aq. reaction producing H₂O + Si(GeH₃)₃(OSiH₂OH) from H₂O₂ + Si(GeH₃)₃(SiH₂OH), undissociated species, c = 1 mol/L, pure H2O as implicit solvent only by DLPNO-CCSD(T)/CBS//B3LYP-D4 plus ωB97M-V/SMD solvation (remark: checked against only a few measurements) → free energy of reaction ΔGr (T = 25 °C) -511.9 kJ mol⁻¹
the aqueous reaction H2O2 + GeH2(GeH3)2 → GeH2(OOH)(GeH3) + GeH4, undissociated molecules at 1 mol/L in pure water, no explicit solvent by PBE0-D3(BJ)/SMD//B3LYP-D4 (remark: checked against only a few measurements) → free energy of reaction ΔGr (T = 25 °C) 27.7 kJ mol⁻¹
formation of Si(NH₂)(NHSiH₃)₂(OP(O)(OH)₂) and SiH₃(NH₂) from Si(NH₂)(NHSiH₃)₃ and H₃PO₄ in water, undissociated species, c = 1 mol/L, pure H2O as implicit solvent only by ωB97M-V/C-PCM//B3LYP-D4 (remark: checked against only a few measurements) → free energy of reaction ΔGr (T = 25 °C) -51.6 kJ mol⁻¹
formation of Si(NH₂)₃(OP(O)(OH)₂) and SiF₃(NH₂) from Si(NH₂)₃(NHSiF₃) and H₃PO₄ in water, undissociated species, c = 1 mol/L, pure H2O as implicit solvent only by r2SCAN-D4/SMD//B3LYP-D4 (remark: checked against only a few measurements) → free energy of reaction ΔGr (T = 25 °C) -78.3 kJ mol⁻¹
aq. reaction producing SiH₃(OH) + GeF₃Cl from HCl + GeF₃(OSiH₃), undissociated species, c = 1 mol/L, pure H2O as implicit solvent only by LC-ωPBE-D3(BJ)/SMD//B3LYP-D4 (remark: checked against only a few measurements) → free energy of reaction ΔGr (T = 25 °C) -13.8 kJ mol⁻¹
aqueous-phase reaction of Ga(OH)₂(OGa(OH)₂(H₂O))(H₂O) with NH₃ to give Ga(OH)₂(NH₂)(H₂O) and Ga(OH)₃(H₂O), undissociated species, c = 1 mol/L, pure H2O as implicit solvent only by ωB97M-V/C-PCM//B3LYP-D4 (remark: checked against only a few measurements) → free energy of reaction ΔGr (T = 25 °C) 7.8 kJ mol⁻¹
aq. reaction producing GeH₂Cl(GeH₃) + GeH₃Cl from Cl₂ + GeH₂(GeH₃)₂, undissociated species, c = 1 mol/L, pure H2O as implicit solvent only by DLPNO-CCSD(T)/CBS//B3LYP-D4 plus ωB97M-V/SMD solvation (remark: checked against only a few measurements) → free energy of reaction ΔGr (T = 25 °C) -297.4 kJ mol⁻¹
aq. reaction producing AsH₃ + InBrCl₂(H₂O) from HBr + InCl₂(AsH₂)(H₂O), undissociated species, c = 1 mol/L, pure H2O as implicit solvent only by PBE0-D3(BJ)/SMD//B3LYP-D4 (remark: checked against only a few measurements) → free energy of reaction ΔGr (T = 25 °C) -38.6 kJ mol⁻¹